Computed values

Compound & Case & Theory & Remark & Result \\
\hline
amorphous In-Ga-Zn-O (In:Ga:Zn = 3:2:1) & Zn atom (bonded to 4 O; 3.53 Å from the defect) at interstitial H (charge -1; as a hydroxyl; nearest metals Ga at 2.3 Å, In at 2.5 Å, Ga at 2.5 Å, In at 2.6 Å and In at 2.9 Å) & HSE06 on r2SCAN geometries & such values missed their lab check; a learned potential made the glass; metals trap two of the electrons, and in HSE06 such forms are almost never as stable as charge +1; includes a lasting rearrangement of the glass & quadrupole coupling C_Q of ⁶⁷Zn -24.4 MHz \\
amorphous InZnO_x (In/Zn = 1/1) & Zn atom (bonded to 4 O; to 5 O without the defect; 2.29 Å from the defect) at an O vacancy (charge 0; the missing O was bonded to 1 In and 3 Zn; nearest metals In at 1.9 Å, Zn at 2.0 Å, Zn at 2.3 Å, Zn at 2.4 Å and In at 2.9 Å) & r²SCAN & such values missed their lab check; a learned potential made the glass; it may ionize in a larger cell & quadrupole coupling C_Q of ⁶⁷Zn 28.7 MHz; field-gradient asymmetry η 0.80 \\
amorphous In-Ga-Zn-O (In:Ga:Zn = 1:3:6) & Zn atom (bonded to 4 O; 1.85 Å from the defect) at an O vacancy (charge 0; the missing O was bonded to 1 Ga and 3 Zn; nearest metals Ga at 1.4 Å, Zn at 1.7 Å, Zn at 1.8 Å, Zn at 2.5 Å and Zn at 3.5 Å) & LAK on r2SCAN geometries & such values missed their lab check; a learned potential made the glass & quadrupole coupling C_Q of ⁶⁷Zn 23.5 MHz \\
amorphous In-Zn oxide (In:Zn = 1:5) & Zn atom (bonded to 4 O at 1.95 to 2.03 Å) (the lower in coupling of 2 such), defect-free, quenched sample 4 & r2SCAN with semicore states & such values missed their lab check; a learned potential made the glass & quadrupole coupling C_Q of ⁶⁷Zn -10.6 MHz \\
amorphous In-Ga-Zn-O (In:Ga:Zn = 3:1:1) & Zn atom (bonded to 4 O at 1.84 to 2.01 Å), no defects, quench #8 & LAK on r2SCAN geometries & such values missed their lab check; a learned potential made the glass; the sign means little, as η is near 1 & quadrupole coupling C_Q of ⁶⁷Zn 20.7 MHz \\
amorphous In-Ga-Zn-O (In:Ga:Zn = 1:2:1) & Zn atom (bonded to 4 O at 1.93 to 2.11 Å), no defects, quench #7 & r2SCAN with semicore states & such values missed their lab check; a learned potential made the glass & quadrupole coupling C_Q of ⁶⁷Zn 21.8 MHz \\
amorphous InGaZnO4 of low density (4.75 g/cm³) & Zn atom (bonded to 4 O; 3.97 Å from the defect) at an O vacancy (charge +2; the missing O was bonded to 2 In and 1 Ga; nearest metals Ga at 2.1 Å, In at 2.3 Å, In at 3.2 Å, In at 3.2 Å and Zn at 4.0 Å) & LAK on r2SCAN geometries & such values missed their lab check; a learned potential made the glass; includes a lasting rearrangement of the glass; the sign means little, as η is near 1 & quadrupole coupling C_Q of ⁶⁷Zn -23.0 MHz \\
amorphous In-Ga-Zn-O (In:Ga:Zn = 5:1:6) & Zn atom (bonded to 4 O; 2.75 Å from the defect) at interstitial H (charge +1; as a hydroxyl; nearest metals Zn at 2.4 Å, Ga at 2.6 Å, Zn at 2.6 Å, Zn at 2.7 Å and In at 2.8 Å) & LAK on r2SCAN geometries & such values missed their lab check; a learned potential made the glass & quadrupole coupling C_Q of ⁶⁷Zn 21.5 MHz \\
amorphous InZnO_x (In/Zn = 2/1) & Zn atom (bonded to 4 O at 1.92 to 2.16 Å), no defects, quench #3 & r2SCAN with semicore states & such values missed their lab check; a learned potential made the glass & quadrupole coupling C_Q of ⁶⁷Zn 30.8 MHz \\
amorphous In-Zn oxide (In:Zn = 1:2) & Zn atom (bonded to 4 O at 1.91 to 2.10 Å), defect-free, quenched sample 4 & LAK on r2SCAN geometries & such values missed their lab check; a learned potential made the glass & quadrupole coupling C_Q of ⁶⁷Zn 21.8 MHz \\
amorphous GaZnO_x (Ga/Zn = 1/1) & Zn atom (bonded to 4 O at 1.91 to 2.11 Å) (the higher in coupling of 2 such), no defects, quench #7 & r2SCAN with semicore states & such values missed their lab check; a learned potential made the glass & quadrupole coupling C_Q of ⁶⁷Zn 39.9 MHz \\
amorphous GaZnO_x (Ga/Zn = 1/5) & Zn atom (bonded to 4 O at 1.93 to 2.09 Å), no defects, quench #4 & r2SCAN with semicore states & such values missed their lab check; a learned potential made the glass & quadrupole coupling C_Q of ⁶⁷Zn 27.7 MHz \\
amorphous Ga-Zn oxide (Ga:Zn = 2:1) & Zn atom (bonded to 4 O; 3.98 Å from the defect) at an O vacancy holding one H (charge +1; as H on metal; the missing O was bonded to 2 Ga and 1 Zn; nearest metals Ga at 1.7 Å, Zn at 1.8 Å, Ga at 3.0 Å, Zn at 3.3 Å and Ga at 3.5 Å) & LAK on r2SCAN geometries & such values missed their lab check; a learned potential made the glass & quadrupole coupling C_Q of ⁶⁷Zn 15.8 MHz \\
amorphous In-Ga-Zn oxide (In:Ga:Zn = 4:1:1) & Zn atom (bonded to 4 O at 1.91 to 2.08 Å), defect-free, quenched sample 5 & r2SCAN with semicore states & such values missed their lab check; a learned potential made the glass & quadrupole coupling C_Q of ⁶⁷Zn 23.0 MHz \\
amorphous InZnO_x (In/Zn = 1/3) & Zn atom (bonded to 3 O; to 4 O without the defect; 3.00 Å from the defect) at an O vacancy holding two H (charge +2; as one H on metal and a hydroxyl; the missing O was bonded to 1 In and 3 Zn; nearest metals In at 1.9 Å, Zn at 2.2 Å, Zn at 2.2 Å, Zn at 2.3 Å and In at 3.3 Å) & LAK on r2SCAN geometries & such values missed their lab check; a learned potential made the glass & quadrupole coupling C_Q of ⁶⁷Zn 42.8 MHz \\
amorphous GaZnO_x (Ga/Zn = 1/2) & Zn atom (bonded to 4 O at 1.94 to 2.04 Å), no defects, quench #5 & LAK on r2SCAN geometries & such values missed their lab check; a learned potential made the glass; the sign means little, as η is near 1 & quadrupole coupling C_Q of ⁶⁷Zn 14.3 MHz \\